DFT results

With LDA+U, we obtain for rock-salt SmTe (4f in valence) a magnetization M of 3.00 μB per atom. With optB86b-vdW, we obtain for β1-Ni3Si a magnetization M of 0.00 μB per atom. Calculations on hexagonal LuCo3B2 in P6/mmm, No. 191 with BLYP yield a magnetization M of 0.00 μB per atom. With r2SCAN meta-GGA, we obtain for orthorhombic CoB in Pnma, No. 62 a magnetization M of 0.00 μB per atom. Calculations on monoclinic V6O13 in C2/m, No. 12 with B3LYP yield a magnetization M of 0.21 μB per atom. Calculations on orthorhombic FeSO4 in Pnma, No. 62 with DFT-LDA (remark: in its own antiferromagnetic order) yield a magnetization M of 0.00 μB per atom. With HSE06 hybrid DFT, we obtain for C15 LaPt2 in Fd-3m, No. 227 a magnetization M of 0.00 μB per atom. With BLYP, we obtain for tetragonal CeCu2Si2 in I4/mmm, No. 139 (remark: in its own antiferromagnetic order) a magnetization M of 0.00 μB per atom. Calculations on monoclinic CuCd(SeO3)2 in P2_1/c, No. 14 with vdW-DF2 (remark: in its own antiferromagnetic order) yield a magnetization M of 0.00 μB per atom. Calculations on ThRh3 in Pm-3m with HSE06 hybrid DFT yield a magnetization M of 0.07 μB per atom. Calculations on cubic CrSi in P2_13, No. 198 with AM05 yield a magnetization M of 0.00 μB per atom. Calculations on green phase BaEr2CuO5 with RPBE (remark: in its own antiferromagnetic order; 4f moments left out) yield a magnetization M of 0.00 μB per atom. Calculations on tetragonal FeTe with r²SCANh (remark: in its own antiferromagnetic order) yield a magnetization M of 0.00 μB per atom. Experiment gives Co (P63/mmc) a saturation moment per atom of 1.715 μB (extrapolated to 0 K). With B3LYP, we obtain for α-Co in P6_3/mmc, No. 194 a magnetization M of 1.80 μB per atom. Calculations on alpha-CeC2 with r²SCAN-L (remark: in its own antiferromagnetic order) yield a magnetization M of 0.00 μB per atom. With r²SCAN+rVV10, we obtain for PdCrO2 delafossite (remark: in its own antiferromagnetic order) a magnetization M of 0.00 μB per atom.